First-principles data

Q: What does r2SCAN meta-GGA give for Sn substituting for Al at the Σ3 (111)[1-10] symmetric tilt grain boundary in CsCl-type RuAl (substituting on the most open Al site, one solute atom per 0.62 nm²) (remark: not checked against measurements)?
A: The bulk-to-segregation-site energy difference for the solute, substitutional in bulk RuAl as reference (negative = exothermic segregation) is -0.29 eV.

Q: What does RPBE give for Mn substituting for Al at the coincidence interface of RuAl(110) with O-terminated α-quartz SiO2(0001) (one solute atom per 1.26 nm², matched at 10:6 surface cells, rotated by 0°, SiO2 strained by 1.1% and -1%) (remark: not checked against measurements; an idealized interface, with no sites tried inside the SiO2; the partner has distorted; the host has moments that may be an artifact; the interface was relaxed in a higher electronic state)?
A: The E_seg,min (from a substitutional site in bulk RuAl, negative if bound) is 0.18 eV.

Q: What does RPBE give for the Mn_Ru substitutional defect at the RuAl(110)/Ti(0001) coincidence-lattice interface (areal solute density 1/1.26 nm⁻², commensurate 10:18 surface cells, θ = 5.3°, ε(Ti) = -2.2%, -4.2%) (remark: not checked against measurements; an idealized interface, with no sites tried inside the Ti)?
A: The E_seg,min (from a substitutional site in bulk RuAl, negative if bound) is 0.10 eV.

Task: estimate the r2SCAN meta-GGA result for substitutional Al on Ru sites at the RuAl(110)/TiN(111) interface (Ti-terminated TiN) (Ru-site antisite 1.1 Å from the interface, one per 1.64 nm², 13:21 cell match, 11.3° rotation, TiN strain 1.7% and -1.2%) (remark: not checked against measurements; an idealized interface, with no sites tried inside the TiN).
Answer: bulk-to-segregation-site energy difference for the solute, substitutional in bulk RuAl as reference (negative = exothermic segregation) 0.21 eV